1. aqueous half-reaction [MoOF4(H2O)]⁻ + e⁻ ⇌ [MoF4(OH)2]²⁻: ωB97M-V/SMD//B3LYP-D4 with 12 explicit outer waters (remark: the method's mean absolute error on like measurements is 0.19 V) standard electrode potential relative to the standard hydrogen electrode (SHE) -0.64 V
2. aqueous [Mn(HO2)2(H2O)4]⁺/[Mn(HO2)2(H2O)4] redox couple, ligand, in any protonation state: peroxide: r²SCAN-D4/SMD//B3LYP-D4 with no outer waters and a literature proton hydration energy (remark: the same calculation in ωB97M-V/SMD missed its lab check; the method's mean absolute error on like measurements is 0.26 V) standard electrode potential relative to the standard hydrogen electrode (SHE) -0.35 V
3. aqueous half-reaction [Co(OH)4(H2O)2]⁻ + e⁻ ⇌ [Co(OH)4]²⁻ + 2 H2O: LC-ωPBE-D3(BJ)/SMD//B3LYP-D4 with no outer waters and a literature proton hydration energy (remark: the same calculation in ωB97M-V/SMD missed its lab check; the method's mean absolute error on like measurements is 0.44 V) standard electrode potential relative to the standard hydrogen electrode (SHE) 0.77 V
4. aqueous half-reaction [FeF(H2O)5]²⁺ + e⁻ ⇌ [FeF(H2O)5]⁺: PBE0-D3(BJ)/SMD//B3LYP-D4 with no outer waters and a literature proton hydration energy (remark: the same calculation in ωB97M-V/SMD missed its lab check; the method's mean absolute error on like measurements is 0.38 V) standard electrode potential relative to the standard hydrogen electrode (SHE) 1.09 V
5. aqueous [Ru(C6H4O2)(H2O)4]⁺/[Ru(C6H4O2)(H2O)4] redox couple, ligand, in any protonation state: catecholate: ωB97M-V/SMD//B3LYP-D4 with 12 explicit outer waters (remark: the method's mean absolute error on like measurements is 0.19 V) standard electrode potential relative to the standard hydrogen electrode (SHE) -0.11 V
6. aqueous half-reaction [Cu(C2H2O2S)(H2O)3] + e⁻ ⇌ [Cu(C2H2O2S)(H2O)2]⁻ + H2O, ligand, in any protonation state: thioglycolate: ωB97M-V/C-PCM//B3LYP-D4 with no outer waters and a literature proton hydration energy (remark: the same calculation in ωB97M-V/SMD missed its lab check) standard electrode potential relative to the standard hydrogen electrode (SHE) 0.09 V
7. aqueous half-reaction [Cu(C3H6NO3)(H2O)4]⁺ + e⁻ ⇌ [Cu(C3H6NO3)(H2O)2] + 2 H2O, ligand, in any protonation state: L-serinate: r²SCAN-D4/SMD//B3LYP-D4 with no outer waters and a literature proton hydration energy (remark: the same calculation in ωB97M-V/SMD missed its lab check; the method's mean absolute error on like measurements is 0.26 V; a structure keeps a stray imaginary mode) standard electrode potential relative to the standard hydrogen electrode (SHE) -0.18 V
8. the aqueous half-reaction [Ir(NH3)3(H2O)3]⁴⁺ + e⁻ ⇌ [Ir(NH3)3(H2O)3]³⁺: ωB97M-V/SMD//B3LYP-D4 with no outer waters and a literature proton hydration energy (remark: this method missed its lab check; the method's mean absolute error on like measurements is 0.49 V) standard electrode potential relative to the standard hydrogen electrode (SHE) 3.26 V
9. the aqueous half-reaction [Au(OH)3(H2O)] + 2 H⁺ + 2 e⁻ ⇌ [Au(OH)(H2O)] + 2 H2O: ωB97M-V/SMD//B3LYP-D4 with no outer waters (remark: this method missed its lab check; the method's mean absolute error on like measurements is 0.49 V) standard electrode potential relative to the standard hydrogen electrode (SHE) 1.35 V
10. aqueous half-reaction [Au(OH)2(H2O)2]⁺ + 2 H⁺ + 2 e⁻ ⇌ [Au(H2O)2]⁺ + 2 H2O: ωB97M-V/SMD//B3LYP-D4 with no outer waters (remark: this method missed its lab check; the method's mean absolute error on like measurements is 0.49 V) standard electrode potential relative to the standard hydrogen electrode (SHE) 1.50 V
11. aqueous half-reaction [Ru(OH)4(H2O)2] + H⁺ + e⁻ ⇌ [Ru(OH)3(H2O)3]: r²SCAN-D4/SMD//B3LYP-D4 with no outer waters (remark: the same calculation in ωB97M-V/SMD missed its lab check; the method's mean absolute error on like measurements is 0.26 V) standard electrode potential relative to the standard hydrogen electrode (SHE) 0.02 V
12. aqueous half-reaction [Sn(HPO4)(OH)4(H2O)]²⁻ + 2 H⁺ + 2 e⁻ ⇌ [Sn(HPO4)(OH)2]²⁻ + 3 H2O, ligand, in any protonation state: phosphate: ωB97M-V/SMD//B3LYP-D4 with no outer waters (remark: this method missed its lab check; the method's mean absolute error on like measurements is 0.49 V) standard electrode potential relative to the standard hydrogen electrode (SHE) 0.17 V